Calculated properties

Y$_{6}$C$_{2}$N(100) surface [C2/m] | LDA | surface formation energy 1.1 J m-2
BaPd$_{3}$Zn$_{2}$(10-11) surface [P6/mmm] | r²SCAN | surface formation energy 1.1 J m-2
Dy$_{2}$Au$_{3}$Ga$_{5}$(001) surface [Cmc2$_{1}$] | r²SCAN | surface formation energy 1.1 J m-2
L12 PtCu$_{3}$(110) surface | r²SCAN | surface formation energy 1.9 J m-2
Mg$_{3}$Al$_{4}$Mo(HPO$_{4}$)$_{4}$(PO$_{4}$)$_{4}$·8H$_{2}$O(100) surface [P1] | r²SCAN (remark: may be polar) | surface formation energy 0.7 J m-2
Ba$_{4}$Sr$_{2}$Y$_{3}$Sb$_{3}$O$_{18}$(1-10) surface [P1] | r²SCAN | surface formation energy 1.1 J m-2
Ce$_{3}$TlO(211) surface [Pm-3m] | r²SCAN+rVV10 | surface formation energy 1.2 J m-2
CaGe(010) surface [Cmcm] | r²SCAN | surface formation energy 0.5 J m-2